Simulation summary

According to DFT (r2SCAN), Sc2MnCo2 (space group Immm) has a scandium 3d occupation number per atom of 1.9, an occupied Sc 3d band center relative to the Fermi level of -1.85 eV, a manganese 3d occupation number per atom of 5.7, an occupied Mn 3d band center relative to the Fermi level of -2.50 eV, a cobalt 3d occupation number per atom of 8.0 and an occupied Co 3d band center relative to the Fermi level of -1.80 eV.

At the DFT (r2SCAN) level, gallium antimonate (GaSbO4) (space group Cmmm) shows a gallium 4s occupation number per atom of 0.5, a Ga 4s-band center vs. VBM (occupied states) of -6.18 eV, a gallium 4p occupation number per atom of 0.7, a Ga 4p-band center vs. VBM (occupied states) of -4.01 eV, an antimony 5s occupation number per atom of 0.7 and a Sb 5s-band center vs. VBM (occupied states) of -8.54 eV.

According to DFT (r2SCAN), NaAtO3 (space group Pnma) has an astatine 6p occupation number per atom of 2.1, an At 6p-band center vs. VBM (occupied states) of -4.38 eV, an oxygen 2p occupation number per atom of 5.0 and an O 2p-band center vs. VBM (occupied states) of -1.69 eV.

At the r2SCAN+rVV10 level, Am(NO3)(SO4)·3H2O (space group P21/m) shows a nitrogen 2p occupation number per atom of 1.8, a N 2p-band center vs. VBM (occupied states) of -9.81 eV, a hydrogen 1s occupation number per atom of 0.3, a H 1s-band center vs. VBM (occupied states) of -8.45 eV, an americium 6d occupation number per atom of 1.1 and an Am 6d-band center vs. VBM (occupied states) of -5.59 eV.

According to DFT (r2SCAN), Pb4Eu3BiO14 (space group R-3m) has an oxygen 2p occupation number per atom of 4.9 and an O 2p-band center vs. VBM (occupied states) of -2.31 eV.

According to DFT (r2SCAN), L21 Rh2FeSn has a tin 5p occupation number per atom of 2.8 and an occupied Sn 5p band center relative to the Fermi level of -4.68 eV.

According to DFT (r2SCAN), BaNi2Sn2 (space group P4/nmm) has a barium 5p occupation number per atom of 6.0, an occupied Ba 5p band center relative to the Fermi level of -13.23 eV, a nickel 3d occupation number per atom of 9.0, an occupied Ni 3d band center relative to the Fermi level of -1.54 eV, a tin 5s occupation number per atom of 1.6 and an occupied Sn 5s band center relative to the Fermi level of -7.39 eV.

At the DFT (r2SCAN) level, Ba2AgSn (space group P21/m) shows a barium 5p occupation number per atom of 6.0, an occupied Ba 5p band center relative to the Fermi level of -14.24 eV, a silver 4d occupation number per atom of 9.9, an occupied Ag 4d band center relative to the Fermi level of -4.74 eV, a tin 5s occupation number per atom of 1.7 and an occupied Sn 5s band center relative to the Fermi level of -6.88 eV.

According to DFT (r2SCAN), Au4InGeSb2 (space group Fmmm) has a germanium 4s occupation number per atom of 1.8, an occupied Ge 4s band center relative to the Fermi level of -8.00 eV, a germanium 4p occupation number per atom of 2.6, an occupied Ge 4p band center relative to the Fermi level of -3.37 eV, an antimony 5s occupation number per atom of 1.8 and an occupied Sb 5s band center relative to the Fermi level of -9.32 eV.

According to r2SCAN+rVV10, NaSrAs (space group Pnma) has an arsenic 4s occupation number per atom of 1.8, an As 4s-band center vs. VBM (occupied states) of -9.18 eV, an arsenic 4p occupation number per atom of 4.9 and an As 4p-band center vs. VBM (occupied states) of -1.09 eV.

According to DFT (r2SCAN), lanthanum yttrium oxide (LaYO3) (space group Ibca) has an oxygen 2p occupation number per atom of 4.8 and an O 2p-band center vs. VBM (occupied states) of -1.30 eV.

At the DFT (r2SCAN) level, KZr(HPO4)(PO4) (space group P2/c) shows a potassium 3p occupation number per atom of 6.0, a K 3p-band center vs. VBM (occupied states) of -10.91 eV, a zirconium 4d occupation number per atom of 1.7, a Zr 4d-band center vs. VBM (occupied states) of -3.95 eV, a hydrogen 1s occupation number per atom of 0.4 and a H 1s-band center vs. VBM (occupied states) of -7.45 eV.

According to r2SCAN+U, NiPu2O8 (space group C2/m) has an oxygen 2p occupation number per atom of 4.4 and an O 2p-band center vs. VBM (occupied states) of -2.51 eV.

According to DFT (r2SCAN), MgZn7O8 (space group P3m1) has a zinc 3d occupation number per atom of 9.9, a Zn 3d-band center vs. VBM (occupied states) of -4.51 eV, an oxygen 2p occupation number per atom of 5.4 and an O 2p-band center vs. VBM (occupied states) of -2.93 eV.

According to DFT (r2SCAN), RuRh2Pt6 (space group C2/m) has a ruthenium 4d occupation number per atom of 7.1, an occupied Ru 4d band center relative to the Fermi level of -3.01 eV, a rhodium 4d occupation number per atom of 8.2, an occupied Rh 4d band center relative to the Fermi level of -2.81 eV, a platinum 5d occupation number per atom of 8.9 and an occupied Pt 5d band center relative to the Fermi level of -3.77 eV.

At the DFT (r2SCAN) level, Fe4Rh (space group I4/mmm) shows an iron 3d occupation number per atom of 6.7, an occupied Fe 3d band center relative to the Fermi level of -2.69 eV, a rhodium 4d occupation number per atom of 8.4 and an occupied Rh 4d band center relative to the Fermi level of -2.98 eV.